Within our DFT code (r2SCAN), 4H-SiC grown at T = 1400 °C with anion share 1 and doped with Al to 10^19.25 cm^-3 is found to have a log10 of the hole concentration in cm⁻³ of 18.49, a log10 of the compensating charge concentration in cm⁻³ of 12.74 and a thermodynamic supersaturation of -0.320 eV. Within VASP (PBEsol), Ge grown at 900 °C and doped with Ga to 10^20.44 cm⁻³ is found to have a log10 of the hole concentration in cm⁻³ of 20.44, an acceptor ionization energy E_A of 0.00790 eV and a thermodynamic supersaturation of -0.480 eV. Within our DFT code (r2SCAN), WS2 with Ta impurities at 10^19.4 cm⁻³, grown at 1100 °C under conditions corresponding to 0.6 on a scale from anion-poor (0) to anion-rich (1) is found to have a log10 of the hole concentration in cm⁻³ of 18.85 and a thermodynamic supersaturation of -0.929 eV. GaAs with Be impurities at 10^18.5 cm⁻³, grown at 850 °C under conditions corresponding to 0.75 on a scale from anion-poor (0) to anion-rich (1) was studied in our DFT code (r2SCAN), where its log10 of the hole concentration in cm⁻³ equals 18.50, its acceptor ionization energy E_A equals 0.0202 eV, its log10 dopant solubility [cm^-3] equals 20.52 and its thermodynamic supersaturation equals -0.968 eV. Within VASP (PBEsol with hybrid band edges), ZnSe with N impurities at 10^15.87 cm⁻³, grown at 1000 °C under conditions corresponding to 1 on a scale from anion-poor (0) to anion-rich (1) is found to have a log10 of the hole concentration in cm⁻³ of 15.39, a log10 dopant solubility [cm^-3] of 13.37 and a thermodynamic supersaturation of 0.517 eV. a crystal of WSe2 with niobium doping of 10^20.65 per cm³, thermally annealed at 775 °C following 1100 °C growth at anion share 0.55 under hydrogen at 10^−3 bar was studied in VASP (PBEsol with hybrid band edges), where its log10 of the hole concentration in cm⁻³ equals 20.65, its acceptor ionization energy E_A equals 0.139 eV, its log10 dopant solubility [cm^-3] equals 20.86 and its thermodynamic supersaturation equals -0.140 eV. GaSb, doped with 10^19.82 cm⁻³ Zn, grown at 450 °C with anion share 0.5 was studied in VASP (PBEsol), where its log10 of the hole concentration in cm⁻³ equals 19.82, its log10 of the compensating charge concentration in cm⁻³ equals 13.14 and its thermodynamic supersaturation equals -0.376 eV. Within VASP (PBEsol with hybrid band edges), CuI–33% CuBr solid solution with 10^16.5 cm⁻³ Li doping, grown at 350 °C (anion share 1) is found to have a log10 of the hole concentration in cm⁻³ of 18.96, an acceptor ionization energy E_A of 0.179 eV and a log10 of the compensating charge concentration in cm⁻³ of 18.49. GaSe, doped with 10^18 cm⁻³ Cd, grown at 900 °C with anion share 1 was studied in our DFT code (r2SCAN), where its log10 of the hole concentration in cm⁻³ equals 17.47, its log10 of the compensating charge concentration in cm⁻³ equals 14.33, its log10 dopant solubility [cm^-3] equals 18.03 and its thermodynamic supersaturation equals -0.0110 eV. a solid solution of 30 mol% WS2 in MoS2, Nb-doped at a level of 10^20.7 cm⁻³, grown under hydrogen (10^−4 bar, 800 °C, anion share 0.75) and thermally annealed at 675 °C was studied in our DFT code (r2SCAN) (remark: hydrogen from H2 or its compound with the anion, whichever gives it the lower chemical potential), where its log10 of the hole concentration in cm⁻³ equals 20.70, its log10 dopant solubility [cm^-3] equals 20.65 and its thermodynamic supersaturation equals 0.0355 eV. Within our DFT code (r2SCAN), a solid solution of 40 mol% GaAs in AlAs, Be-doped at a level of 10^19.3 cm⁻³, grown under hydrogen (10^−1 bar, 600 °C, anion share 1) and thermally annealed at 450 °C is found to have a log10 of the hole concentration in cm⁻³ of 19.30 and a thermodynamic supersaturation of 0.160 eV. Within HSE (25% exact exchange in Si, 33% in Ge) defect energies in mass action, Si grown at 1200 °C and doped with Ga to 10^19.3 cm⁻³ is found to have a log10 of the hole concentration in cm⁻³ of 19.30, a log10 dopant solubility [cm^-3] of 20.06 and a thermodynamic supersaturation of -0.383 eV. ZnTe–10% CdTe solid solution with 10^17.75 cm⁻³ P doping, grown at 700 °C (anion share 0.2) was studied in our DFT code (r2SCAN), where its log10 of the hole concentration in cm⁻³ equals 17.65, its log10 dopant solubility [cm^-3] equals 20.04 and its thermodynamic supersaturation equals -0.916 eV. Within VASP (PBEsol with hybrid band edges), GaP with Be impurities at 10^18.5 cm⁻³, grown at 1000 °C under conditions corresponding to 0.6 on a scale from anion-poor (0) to anion-rich (1) is found to have a log10 of the hole concentration in cm⁻³ of 18.40, an acceptor ionization energy E_A of 0.0392 eV and a thermodynamic supersaturation of -0.457 eV. Within VASP (PBEsol with hybrid band edges), a solid solution of 15 mol% GaP in GaAs, Ge-doped at a level of 10^19.2 cm⁻³, grown under hydrogen (10^−1.5 bar, 725 °C, anion share 0) and thermally annealed at 375 °C is found to have a log10 of the hole concentration in cm⁻³ of 18.12, a log10 dopant solubility [cm^-3] of 19.72 and a thermodynamic supersaturation of -0.107 eV. a solid solution of 30 mol% MoS2 in MoSe2, Nb-doped at a level of 10^19.5 cm⁻³, grown under hydrogen (10^−4 bar, 900 °C, anion share 1) and thermally annealed at 550 °C was studied in VASP (PBEsol with hybrid band edges) (remark: hydrogen from H2 or its compound with the anion, whichever gives it the lower chemical potential), where its log10 of the hole concentration in cm⁻³ equals 18.45, its acceptor ionization energy E_A equals 0.156 eV and its thermodynamic supersaturation equals -0.419 eV. Within HSE (33% exact exchange) defect energies in mass action, GaAs–40% GaP solid solution with 10^18.25 cm⁻³ Be doping, grown at 900 °C (anion share 0.4) is found to have a log10 of the hole concentration in cm⁻³ of 18.18 and a thermodynamic supersaturation of -0.658 eV. a solid solution of 5 mol% MgTe in ZnTe, P-doped at a level of 10^18 cm⁻³, grown under hydrogen (10^−1 bar, 500 °C, anion share 0.4) and thermally annealed at 450 °C was studied in VASP (PBEsol), where its log10 of the hole concentration in cm⁻³ equals 17.84 and its thermodynamic supersaturation equals -0.368 eV. Within our DFT code (r2SCAN), InAs with 47% GaAs, doped with 10^18.1 cm⁻³ Zn, grown at 600 °C with anion share 0.55 is found to have a log10 of the hole concentration in cm⁻³ of 18.05, an acceptor ionization energy E_A of 0.0188 eV and a thermodynamic supersaturation of -0.695 eV. Within our DFT code (r2SCAN), GaSb with Ge impurities at 10^19.65 cm⁻³, grown at 650 °C under conditions corresponding to 0 on a scale from anion-poor (0) to anion-rich (1) is found to have a log10 of the hole concentration in cm⁻³ of 19.86, an acceptor ionization energy E_A of 0.0103 eV, a log10 of the compensating charge concentration in cm⁻³ of 13.82 and a thermodynamic supersaturation of -0.564 eV. Within our DFT code (r2SCAN), SnS with 50% SnSe, doped with 10^18.5 cm⁻³ Na, grown at 550 °C with anion share 0.9 is found to have a log10 of the hole concentration in cm⁻³ of 20.08, a log10 of the compensating charge concentration in cm⁻³ of 13.95, a log10 dopant solubility [cm^-3] of 20.51 and a thermodynamic supersaturation of -0.460 eV. BAs with Be impurities at 10^19.6 cm⁻³, grown at 900 °C under conditions corresponding to 0.5 on a scale from anion-poor (0) to anion-rich (1) was studied in VASP (PBEsol with hybrid band edges), where its log10 of the hole concentration in cm⁻³ equals 19.60, its acceptor ionization energy E_A equals 0.0474 eV, its log10 dopant solubility [cm^-3] equals 19.22 and its thermodynamic supersaturation equals 0.182 eV. Within VASP (PBEsol with hybrid band edges), 4H-SiC, doped with 10^18.1 cm⁻³ Al and 10^19.8 cm⁻³ Ge, grown at 1525 °C with anion share 0.5 is found to have a log10 of the hole concentration in cm⁻³ of 16.04, an acceptor ionization energy E_A of 0.354 eV and a thermodynamic supersaturation of 0.149 eV. a solid solution of 20 mol% GaAs in GaP, Hg-doped at a level of 10^16.5 cm⁻³, grown under hydrogen (10^−1.5 bar, 725 °C, anion share 0) and thermally annealed at 375 °C was studied in VASP (PBEsol with hybrid band edges), where its log10 of the hole concentration in cm⁻³ equals 16.46, its log10 of the compensating charge concentration in cm⁻³ equals 12.15 and its thermodynamic supersaturation equals 0.338 eV.